DFT results

low quartz (silicon(IV) oxide), complex of a tin substitutional on silicon and a carbon substitutional on silicon, charge 0, C1 symmetry, local vibrational mode: the highest of 5, in a phonon gap by r2SCAN (remark: its lab check passed, but had no case like this; the structure may be metastable in r2SCAN) → harmonic isotopic shift Δν relative to ¹²C on ¹³C labeling of the defect's C atom -7.4 cm⁻¹, harmonic wavenumber shift Δν for ¹⁸O-for-¹⁶O substitution at a neighboring oxygen atom -3.7 cm⁻¹
alpha-aluminium oxide, nitrogen substitutional on oxygen, charge -1, C2 symmetry, local vibrational mode: the only one by r2SCAN (remark: its lab check passed, but had no case like this) → isotopic shift in harmonic frequency on replacing the defect's ¹⁴N with ¹⁵N -23.5 cm⁻¹